Calculated properties

| crystal | functional | remark | result |
|---|---|---|---|
| reaction Ta(N(CH3)2)5(NH3)* → Ta(N(CH3)2)5* + NH3* on N-terminated ε-TaN(10-11) | harmonic transition-state theory on r2SCAN+rVV10//rev-vdW-DF2 | the same calculation in rev-vdW-DF2 missed its lab check on barriers | log₁₀ of the forward rate constant k<sub>f</sub> (s⁻¹) at 200 °C 12.1; log₁₀ of the forward rate constant k<sub>f</sub> (s⁻¹) at 300 °C 12.2; log₁₀ of the forward rate constant k<sub>f</sub> (s⁻¹) at 400 °C 12.3; log10 of the site-normalized backward rate constant in s⁻¹ at unit coverages, 300 °C -9.0 |
| dissociation of adsorbed CH<sub>3</sub>NHC into adsorbed CH<sub>2</sub>NHC and H on Ru(10-11) | harmonic transition-state theory on RPBE//rev-vdW-DF2 | - | log₁₀ of the forward rate constant k<sub>f</sub> (s⁻¹) at 200 °C 4.4; log₁₀ of the forward rate constant k<sub>f</sub> (s⁻¹) at 300 °C 5.8; log₁₀ of the forward rate constant k<sub>f</sub> (s⁻¹) at 400 °C 6.9; log10 of the site-normalized backward rate constant in s⁻¹ at unit coverages, 300 °C 7.7 |
| surface reaction CH<sub>3</sub>CH* + O* ⟶ CH<sub>3</sub>C* + OH* on the Ir(211) slab | harmonic transition-state theory on optB88-vdW//rev-vdW-DF2 | the same calculation in rev-vdW-DF2 missed its lab check on barriers | log10 of the forward rate coefficient in s⁻¹ per surface site at 200 °C, for unit coverages of the reactants -5.2; log10 of the forward rate coefficient in s⁻¹ per surface site at 300 °C, for unit coverages of the reactants -2.1; log10 of the forward rate coefficient in s⁻¹ per surface site at 400 °C, for unit coverages of the reactants 0.1; log10 of the site-normalized backward rate constant in s⁻¹ at unit coverages, 300 °C -3.7 |
| surface reaction Si<sub>2</sub>H<sub>6</sub>(ads) + Cl(ads) → SiH<sub>3</sub>SiH<sub>2</sub>(ads) + HCl(ads) on Si-terminated hexagonal MoSi<sub>2</sub>(10-11) | harmonic transition-state theory on RPBE//rev-vdW-DF2 | - | log10 of the forward rate coefficient in s⁻¹ per surface site at 200 °C, for unit coverages of the reactants -4.6; log10 of the forward rate coefficient in s⁻¹ per surface site at 300 °C, for unit coverages of the reactants -1.7; log10 of the forward rate coefficient in s⁻¹ per surface site at 400 °C, for unit coverages of the reactants 0.4 |
| elementary step CHCH(C)O* + * → CHCHO* + C* on Mo(111) | harmonic transition-state theory on optB88-vdW//rev-vdW-DF2 | the same calculation in rev-vdW-DF2 missed its lab check on barriers | log₁₀ of the forward rate constant k<sub>f</sub> (s⁻¹) at 200 °C 3.7; log₁₀ of the forward rate constant k<sub>f</sub> (s⁻¹) at 300 °C 5.4; log₁₀ of the forward rate constant k<sub>f</sub> (s⁻¹) at 400 °C 6.6; log10 of the site-normalized backward rate constant in s⁻¹ at unit coverages, 300 °C 5.1 |
| the reaction Si3H8* → SiH3SiH2* + SiH3* on Co/Si-terminated CoSi(100) | harmonic transition-state theory on r2SCAN+rVV10//rev-vdW-DF2 | the same calculation in rev-vdW-DF2 missed its lab check on barriers; an adsorbate has partly split; it probably has a faster way to split; the slab's lower magnetic state isn't used | log₁₀ of the forward rate constant k<sub>f</sub> (s⁻¹) at 200 °C 7.6; log₁₀ of the forward rate constant k<sub>f</sub> (s⁻¹) at 300 °C 8.5; log₁₀ of the forward rate constant k<sub>f</sub> (s⁻¹) at 400 °C 9.2 |
| SiClI* ⟶ SiI* + Cl* dissociation on the mixed Ru/Si-terminated (110) facet of RuSi (CsCl type) | harmonic transition-state theory on r2SCAN+rVV10//rev-vdW-DF2 | the same calculation in rev-vdW-DF2 missed its lab check on barriers | log₁₀ of the forward rate constant k<sub>f</sub> (s⁻¹) at 200 °C 6.5; log₁₀ of the forward rate constant k<sub>f</sub> (s⁻¹) at 300 °C 7.6; log₁₀ of the forward rate constant k<sub>f</sub> (s⁻¹) at 400 °C 8.3; log10 of the site-normalized backward rate constant in s⁻¹ at unit coverages, 300 °C 10.7 |
| the reaction CH3CH(CH3)NC(CH3)(O)NCH(CH3)CH3* + O* → CH3CH(CH3)NC(CH3)(O)NC(CH3)CH3* + OH* on Co(0001) | harmonic transition-state theory on r2SCAN+rVV10//rev-vdW-DF2 | the same calculation in rev-vdW-DF2 missed its lab check on barriers; its magnetic state may differ from rev-vdW-DF2's | log10 of the forward rate coefficient in s⁻¹ per surface site at 200 °C, for unit coverages of the reactants -0.9; log10 of the forward rate coefficient in s⁻¹ per surface site at 300 °C, for unit coverages of the reactants 1.5; log10 of the forward rate coefficient in s⁻¹ per surface site at 400 °C, for unit coverages of the reactants 3.2; log10 of the site-normalized backward rate constant in s⁻¹ at unit coverages, 300 °C 0.8 |
| elementary step TiCl<sub>2</sub>(ads) + H(ads) → TiCl(ads) + HCl(ads) on C54-TiSi<sub>2</sub>(111) with Si termination | harmonic transition-state theory on rev-vdW-DF2 | this method missed its lab check on barriers | log10 of the forward rate coefficient in s⁻¹ per surface site at 200 °C, for unit coverages of the reactants -1.6; log10 of the forward rate coefficient in s⁻¹ per surface site at 300 °C, for unit coverages of the reactants 1.0; log10 of the forward rate coefficient in s⁻¹ per surface site at 400 °C, for unit coverages of the reactants 2.9; log10 of the site-normalized backward rate constant in s⁻¹ at unit coverages, 300 °C 10.4 |
| the reaction SiH2I2* → SiH2I* + I* on Si-terminated NiSi2(111) | harmonic transition-state theory on optB88-vdW//rev-vdW-DF2 | the same calculation in rev-vdW-DF2 missed its lab check on barriers | log₁₀ of the forward rate constant k<sub>f</sub> (s⁻¹) at 200 °C 10.0; log₁₀ of the forward rate constant k<sub>f</sub> (s⁻¹) at 300 °C 10.4; log₁₀ of the forward rate constant k<sub>f</sub> (s⁻¹) at 400 °C 10.8; log10 of the site-normalized backward rate constant in s⁻¹ at unit coverages, 300 °C 1.0; log₁₀ of the surface reaction probability per collision from the gas phase at 300 °C -1.1 |
| the reaction Rh(EtCp)(CO)* → Rh(CO)* + (EtCp)* on Rh(111) | harmonic transition-state theory on optB88-vdW//rev-vdW-DF2 | the same calculation in rev-vdW-DF2 missed its lab check on barriers; DFT didn't follow the whole path | log₁₀ of the forward rate constant k<sub>f</sub> (s⁻¹) at 200 °C 6.5; log₁₀ of the forward rate constant k<sub>f</sub> (s⁻¹) at 300 °C 7.6; log₁₀ of the forward rate constant k<sub>f</sub> (s⁻¹) at 400 °C 8.4; log10 of the site-normalized backward rate constant in s⁻¹ at unit coverages, 300 °C 8.1 |
| SiHCl* → SiH* + Cl* on the Si-terminated Mo<sub>5</sub>Si<sub>3</sub>(110) surface | harmonic transition-state theory on RPBE//rev-vdW-DF2 | - | log₁₀ of the forward rate constant k<sub>f</sub> (s⁻¹) at 200 °C 2.4; log₁₀ of the forward rate constant k<sub>f</sub> (s⁻¹) at 300 °C 4.2; log₁₀ of the forward rate constant k<sub>f</sub> (s⁻¹) at 400 °C 5.4; log10 of the site-normalized backward rate constant in s⁻¹ at unit coverages, 300 °C 3.0 |
| loss of one H atom from adsorbed AlH<sub>3</sub> to the Al/Ni-terminated NiAl(110) surface, leaving AlH<sub>2</sub>* and H* | harmonic transition-state theory on rev-vdW-DF2 | this method missed its lab check on barriers | log₁₀ of the forward rate constant k<sub>f</sub> (s⁻¹) at 200 °C 13.0; log₁₀ of the forward rate constant k<sub>f</sub> (s⁻¹) at 300 °C 13.1; log₁₀ of the forward rate constant k<sub>f</sub> (s⁻¹) at 400 °C 13.1; log10 of the site-normalized backward rate constant in s⁻¹ at unit coverages, 300 °C 10.7; log₁₀ of the surface reaction probability per collision from the gas phase at 300 °C 0.0 |
| the reaction TiCpCl3* + H* → TiCl3* + CpH* on Si-terminated TiSi(210) (axes b < c < a) | harmonic transition-state theory on optB88-vdW//rev-vdW-DF2 | the same calculation in rev-vdW-DF2 missed its lab check on barriers; the saddle is only one stage's, and another may be higher; a lower path, on which other bonds change too, may exist; a much lower path may exist; DFT didn't follow the whole path | log10 of the forward rate coefficient in s⁻¹ per surface site at 200 °C, for unit coverages of the reactants -0.9; log10 of the forward rate coefficient in s⁻¹ per surface site at 300 °C, for unit coverages of the reactants 1.5; log10 of the forward rate coefficient in s⁻¹ per surface site at 400 °C, for unit coverages of the reactants 3.3; log10 of the site-normalized backward rate constant in s⁻¹ at unit coverages, 300 °C 6.0 |
| C<sub>2</sub>H<sub>6</sub>* dissociation to 2 CH<sub>3</sub>* on Ni(111) | harmonic transition-state theory on RPBE//rev-vdW-DF2 | the reactant is unbound in this method, so this means little | log₁₀ of the forward rate constant k<sub>f</sub> (s⁻¹) at 200 °C -14.9; log₁₀ of the forward rate constant k<sub>f</sub> (s⁻¹) at 300 °C -10.3; log₁₀ of the forward rate constant k<sub>f</sub> (s⁻¹) at 400 °C -7.1 |
| Cl transfer from adsorbed cyclo[C(CH<sub>3</sub>)(SiCl<sub>2</sub>)CHCHCHCH] to the Si-terminated PtSi(011) surface (indexed with b < a < c) to form adsorbed cyclo[C(CH<sub>3</sub>)(SiCl)CHCHCHCH] | harmonic transition-state theory on RPBE//rev-vdW-DF2 | - | log₁₀ of the forward rate constant k<sub>f</sub> (s⁻¹) at 200 °C 10.6; log₁₀ of the forward rate constant k<sub>f</sub> (s⁻¹) at 300 °C 11.1; log₁₀ of the forward rate constant k<sub>f</sub> (s⁻¹) at 400 °C 11.4 |
| reaction Sc(CH3CH(CH2)CH3)Cp2* + H* → ScCp2* + CH3CH(CH3)CH3* on Al/Sc-terminated Al3Sc(111) | harmonic transition-state theory on r2SCAN+rVV10//rev-vdW-DF2 | the same calculation in rev-vdW-DF2 missed its lab check on barriers; a pose with a barely broken bond is lower | log10 of the forward rate coefficient in s⁻¹ per surface site at 200 °C, for unit coverages of the reactants 1.8; log10 of the forward rate coefficient in s⁻¹ per surface site at 300 °C, for unit coverages of the reactants 3.9; log10 of the forward rate coefficient in s⁻¹ per surface site at 400 °C, for unit coverages of the reactants 5.3 |
| the reaction TiCpCl2* + AlH(CH3)2Cl* → Ti(CH3)CpCl2* + AlH(CH3)Cl* on Al-terminated Al3Ti(110) | harmonic transition-state theory on RPBE//rev-vdW-DF2 | a much lower path may exist | log10 of the forward rate coefficient in s⁻¹ per surface site at 200 °C, for unit coverages of the reactants -5.9; log10 of the forward rate coefficient in s⁻¹ per surface site at 300 °C, for unit coverages of the reactants -2.6; log10 of the forward rate coefficient in s⁻¹ per surface site at 400 °C, for unit coverages of the reactants -0.3; log10 of the site-normalized backward rate constant in s⁻¹ at unit coverages, 300 °C 3.7 |
| Hf(HBr)(NH)* → Hf(NH)* + HBr* on Hf/N-terminated HfN(100) | harmonic transition-state theory on optB88-vdW//rev-vdW-DF2 | the same calculation in rev-vdW-DF2 missed its lab check on barriers; the program warned about an electronic state; a pose with a barely broken bond is lower; a lower path, on which other bonds change too, may exist; a reactant or product has no intact minimum | log₁₀ of the forward rate constant k<sub>f</sub> (s⁻¹) at 200 °C 6.2; log₁₀ of the forward rate constant k<sub>f</sub> (s⁻¹) at 300 °C 7.3; log₁₀ of the forward rate constant k<sub>f</sub> (s⁻¹) at 400 °C 8.0 |
| dissociation of adsorbed Mo(NH<sub>3</sub>)Cl<sub>5</sub> into adsorbed Mo(NH<sub>3</sub>)Cl<sub>4</sub> and Cl on Mo/N-terminated β-Mo<sub>2</sub>N(001) | harmonic transition-state theory on optB88-vdW//rev-vdW-DF2 | the same calculation in rev-vdW-DF2 missed its lab check on barriers; further bonds break past the saddle | log₁₀ of the forward rate constant k<sub>f</sub> (s⁻¹) at 200 °C 5.5; log₁₀ of the forward rate constant k<sub>f</sub> (s⁻¹) at 300 °C 6.8; log₁₀ of the forward rate constant k<sub>f</sub> (s⁻¹) at 400 °C 7.7; log10 of the site-normalized backward rate constant in s⁻¹ at unit coverages, 300 °C -15.6 |
| loss of one H atom from adsorbed CH<sub>3</sub>CHNCH<sub>3</sub> to the Al/Ir-terminated IrAl(110) surface, leaving CH<sub>3</sub>CNCH<sub>3</sub>* and H* | harmonic transition-state theory on rev-vdW-DF2 | this method missed its lab check on barriers | log₁₀ of the forward rate constant k<sub>f</sub> (s⁻¹) at 200 °C 9.3; log₁₀ of the forward rate constant k<sub>f</sub> (s⁻¹) at 300 °C 10.1; log₁₀ of the forward rate constant k<sub>f</sub> (s⁻¹) at 400 °C 10.7; log10 of the site-normalized backward rate constant in s⁻¹ at unit coverages, 300 °C 2.4; log₁₀ of the surface reaction probability per collision from the gas phase at 300 °C 0.0 |
| Ru(PF<sub>3</sub>)<sub>2</sub>(ads) → Ru(PF<sub>3</sub>)(ads) + PF<sub>3</sub>(ads) on RuAl(100) with Al termination | harmonic transition-state theory on RPBE//rev-vdW-DF2 | - | log₁₀ of the forward rate constant k<sub>f</sub> (s⁻¹) at 200 °C -4.8; log₁₀ of the forward rate constant k<sub>f</sub> (s⁻¹) at 300 °C -1.5; log₁₀ of the forward rate constant k<sub>f</sub> (s⁻¹) at 400 °C 0.9 |
| HCO(ads) → CH(ads) + O(ads) on NiSi(010) (Ni/Si termination, b < a < c) | harmonic transition-state theory on rev-vdW-DF2 | this method missed its lab check on barriers | log₁₀ of the forward rate constant k<sub>f</sub> (s⁻¹) at 200 °C 2.9; log₁₀ of the forward rate constant k<sub>f</sub> (s⁻¹) at 300 °C 4.8; log₁₀ of the forward rate constant k<sub>f</sub> (s⁻¹) at 400 °C 6.1; log10 of the site-normalized backward rate constant in s⁻¹ at unit coverages, 300 °C -5.2 |
| PH<sub>2</sub>* → PH* + H* on the Si-terminated Mo<sub>3</sub>Si(110) surface | harmonic transition-state theory on optB88-vdW//rev-vdW-DF2 | the same calculation in rev-vdW-DF2 missed its lab check on barriers | log₁₀ of the forward rate constant k<sub>f</sub> (s⁻¹) at 200 °C 10.3; log₁₀ of the forward rate constant k<sub>f</sub> (s⁻¹) at 300 °C 10.8; log₁₀ of the forward rate constant k<sub>f</sub> (s⁻¹) at 400 °C 11.1; log10 of the site-normalized backward rate constant in s⁻¹ at unit coverages, 300 °C 8.1 |
| NH<sub>2</sub>* -> NH* + H* on γ-TiAl(110) with Al termination | harmonic transition-state theory on RPBE//rev-vdW-DF2 | - | log₁₀ of the forward rate constant k<sub>f</sub> (s⁻¹) at 200 °C 2.9; log₁₀ of the forward rate constant k<sub>f</sub> (s⁻¹) at 300 °C 4.7; log₁₀ of the forward rate constant k<sub>f</sub> (s⁻¹) at 400 °C 5.9; log10 of the site-normalized backward rate constant in s⁻¹ at unit coverages, 300 °C 0.8 |
| the reaction Ti(NH)Br2* → Ti(NH)Br* + Br* on N/Ti-terminated TiN(100) | harmonic transition-state theory on r2SCAN+rVV10//rev-vdW-DF2 | the same calculation in rev-vdW-DF2 missed its lab check on barriers | log₁₀ of the forward rate constant k<sub>f</sub> (s⁻¹) at 200 °C 2.8; log₁₀ of the forward rate constant k<sub>f</sub> (s⁻¹) at 300 °C 4.6; log₁₀ of the forward rate constant k<sub>f</sub> (s⁻¹) at 400 °C 5.8; log10 of the site-normalized backward rate constant in s⁻¹ at unit coverages, 300 °C 10.9 |
| reaction Cu(P(CH3)3)(Cp)* + H* → Cu(P(CH3)3)* + CpH* on Al-terminated θ-CuAl2(001) | harmonic transition-state theory on r2SCAN+rVV10//rev-vdW-DF2 | the same calculation in rev-vdW-DF2 missed its lab check on barriers; only an estimate, as no saddle converged | log10 of the forward rate coefficient in s⁻¹ per surface site at 200 °C, for unit coverages of the reactants 10.5; log10 of the forward rate coefficient in s⁻¹ per surface site at 300 °C, for unit coverages of the reactants 10.7; log10 of the forward rate coefficient in s⁻¹ per surface site at 400 °C, for unit coverages of the reactants 10.8; log10 of the site-normalized backward rate constant in s⁻¹ at unit coverages, 300 °C -0.7 |
| CO* ⟶ C* + O* on Al<sub>3</sub>Ta(110) with Al termination | harmonic transition-state theory on r2SCAN+rVV10//rev-vdW-DF2 | the same calculation in rev-vdW-DF2 missed its lab check on barriers | log₁₀ of the forward rate constant k<sub>f</sub> (s⁻¹) at 200 °C 3.4; log₁₀ of the forward rate constant k<sub>f</sub> (s⁻¹) at 300 °C 4.9; log₁₀ of the forward rate constant k<sub>f</sub> (s⁻¹) at 400 °C 5.9; log10 of the site-normalized backward rate constant in s⁻¹ at unit coverages, 300 °C -1.8; log₁₀ of the surface reaction probability per collision from the gas phase at 300 °C -3.2 |